First-principles data

Sr₂Sb₂O₅ (C2/m) by DFT-HSE06 -> mean bond length between the Sb site and its 5 nearest neighbours 2.312 Å
MgSb₂O₆ (C2/m) by DFT-r2SCAN -> mean bond length between the Sb site and its 5 nearest neighbours 1.967 Å